Calculated properties

When an O atom (neighbours Ga at 1.89 Å (which has 4 O), Ga at 2.00 Å (3 O), In at 2.16 Å (5 O); 2.86 Å from the defect) at an O vacancy (charge 0; the missing O was bonded to 1 Ga and 2 Zn; nearest metals Ga at 1.4 Å, Zn at 1.6 Å, Zn at 2.4 Å, Zn at 3.2 Å and In at 3.5 Å) in low-density amorphous InGaZnO4 (5.24 g/cm³) (convolved with a 1 eV broadening function, energies calibrated on the observed peak of ZnO) is calculated with r²SCAN with half a core hole (remark: not checked against measurements; a learned potential made the glass), the cross section at the 1st of 3 maxima in the O K-edge NEXAFS spectrum is 1.07 Mb, the O K-edge absorption cross section at the 2nd of 3 peaks is 0.96 Mb and the photoabsorption cross-section σ at the 3rd of 3 O K-edge peaks is 0.91 Mb.